Calculated properties

Within r2SCAN+rVV10, Im-3m Li (100)/Pm-3n V3Sn (100) is found to have a shortest nearest-neighbour distance across the interface of 2.58 Å.

R-3m PdCoO2 (01-12)/P42/nmc HfO2 (100) was studied in r2SCAN+rVV10, where its shortest nearest-neighbour distance across the interface equals 1.95 Å and its interfacial dipole equals 0.625 eV.

Within r2SCAN+rVV10, F-43m CdTe (110)/Fd-3m Si (111), fit 4 is found to have a shortest nearest-neighbour distance across the interface of 2.52 Å.

Within r2SCAN+rVV10, Fm-3m LaBi (100)/I41/amd HfSiO4 (110) is found to have a shortest nearest-neighbour distance across the interface of 2.55 Å and an interfacial dipole of -0.0683 eV.

Fm-3m Al(111) on I41/a ZrGeO4(001) was studied in r2SCAN+rVV10, where its shortest nearest-neighbour distance across the interface equals 1.87 Å and its interfacial dipole equals 0.295 eV.

Immm LiC (011)/Fd-3m Ge (100), fit 2 was studied in r2SCAN+rVV10, where its shortest nearest-neighbour distance across the interface equals 1.95 Å and its interfacial dipole equals -1.98 eV.

I4/mcm Mo5Si3 (110)/Ibam Ba2ZnBi2 (010) was studied in r2SCAN+rVV10, where its shortest nearest-neighbour distance across the interface equals 2.90 Å and its interfacial dipole equals 1.86 eV.

Within r2SCAN+rVV10, Fd-3m C (111)/F-43m InP (111)B, fit 3 is found to have a shortest nearest-neighbour distance across the interface of 1.87 Å.

P-6m2 MoC (11-20)/R-3 CaPtF6 (01-12) was studied in r2SCAN+rVV10, where its shortest nearest-neighbour distance across the interface equals 2.03 Å and its interfacial dipole equals -1.52 eV.

P-3m1 PtSe2 (0001)/P-3m1 Ge2Sb2Te5 (0001) was studied in r2SCAN+rVV10, where its shortest nearest-neighbour distance across the interface equals 3.52 Å and its interfacial dipole equals 0.318 eV.

Within r2SCAN+rVV10, P63/mcm Zr5Al3C (0001)/I222 Ag2BaSnS4 (100) is found to have a shortest nearest-neighbour distance across the interface of 1.82 Å and an interfacial dipole of -1.61 eV.

P6/mmm NdGa2(10-12) on F-43m InAs(100) was studied in r2SCAN+rVV10, where its shortest nearest-neighbour distance across the interface equals 2.44 Å and its interfacial dipole equals -2.46 eV.